According to r2SCAN meta-GGA, the (12-1) surface of Na7GdBe8GaO4(AsO4)7 (C2) (remark: perhaps lowered by a distortion) has a surface energy of 1.1 J/m². At the r2SCAN meta-GGA level, a (100)-oriented AgPN2 surface (No. 122) shows a surface energy of 1.6 J/m². According to r2SCAN meta-GGA, a (110)-oriented Ni5Ta11O32 surface (No. 65) has a surface energy of 1.4 J/m². At the r2SCAN meta-GGA level, a (011)-oriented Na3PtO4 surface (No. 13) shows a surface energy of 0.9 J/m². At the r2SCAN+rVV10 level, a (100)-oriented Tl4SeCl2 surface (No. 122) shows a surface energy of 0.3 J/m². According to r2SCAN meta-GGA, a (111)-oriented Ca4MgNi surface (No. 216) (non-spin-polarized) has a surface energy of 0.6 J/m². At the r2SCAN+D4 level, a (0001)-oriented LuI2 surface (No. 164) shows a surface energy of 0.1 J/m². According to r2SCAN meta-GGA, a (001)-oriented Rb2Ti2O5 surface (No. 12) has a surface energy of 0.3 J/m².